DFT results

Q: What does PBEsol ΔSCF on r2SCAN+rVV10 geometries give for a surface Ti atom (bonded to 5 O, and to Cl of the adsorbate; 0.7 Å below the adsorbate-free surface's top heavy atom) beside intact adsorbed AlMe2Cl on clean (101) face of TiO2 in the anatase structure (surface coverage 0.86 nm⁻²) (remark: its lab check passed, but had no case like this; its calibration, in a metal, may not carry over; less sure, as electrons probably drifted into a level that the hole pulls down; less sure for a transition metal in a compound)?
A: The Ti 2p3/2 binding energy (referenced to the vacuum level of the adsorbate-free surface, calibrated to one measured line) is 462.96 eV.

Task: estimate the r2SCAN ΔSCF on r2SCAN+rVV10 geometries result for a surface Ti atom (bonded to H and 10 Ti; 0.2 Å below the adsorbate-free surface's top heavy atom) beside reacted acetylacetone (enol) (split into C5H7O (on Ti), O (on Ti) and H (on Ti)) on clean Ti(0001) (surface coverage 0.84 nm⁻²) (remark: its lab check passed, but had no case like this; other products may be lower).
Answer: Ti 2p3/2 core-level binding energy (CLBE, Fermi-level reference, aligned to one measured peak) 453.48 eV, Ti 2p3/2 CLS relative to the substrate component -0.24 eV, initial-state contribution to the Ti 2p3/2 core-level shift relative to the substrate peak -0.13 eV and final-state relaxation term in BE(Ti 2p3/2) − BE(substrate Ti 2p3/2) -0.11 eV

Task: estimate the RPBE ΔSCF on r2SCAN+rVV10 geometries result for a surface Ti atom (bonded to H and 5 N; 0.1 Å above the adsorbate-free surface's top heavy atom) beside the adsorbed product of the step H2S → SH* + H* (H2S dissociates at a bond to H) on bare TiN(100) surface (surface coverage 0.86 nm⁻²) (remark: its lab check passed, but had no case like this; its calibration, in a metal, may not carry over; the product may have lower forms).
Answer: Ti 2p3/2 core-level binding energy (CLBE, Fermi-level reference, aligned to one measured peak) 454.94 eV

Q: What does PBEsol ΔSCF on r2SCAN geometries give for a Ti atom (bonded to 3 O at 1.92 to 2.19 Å and 3 N at 2.12 to 2.25 Å; bonded to the added O; 0.4 Å outside the electrode's outer plane) at O on N's site (0.3 Å into the electrode from the electrode's outer plane) in a stack of monoclinic HfO2(010) between TiN(001) electrodes with 7.5 more O per nm² (remark: atoms' shifts narrowly missed their lab check; one small model of the interface)?
A: The Ti 2p3/2 XPS peak position in binding energy (EF = 0, calibrated to one measured peak) is 456.64 eV, the Ti 2p XPS peak shift on the binding-energy scale, measured from the mean position inside the defect-free electrode is 1.07 eV, the initial-state component of the Ti 2p binding-energy shift, referenced to the average peak position inside the electrode in the defect-free structure is 1.05 eV and the ΔEB(Ti 2p), final-state component, with zero at the mean line inside the electrode of the defect-free stack is 0.02 eV.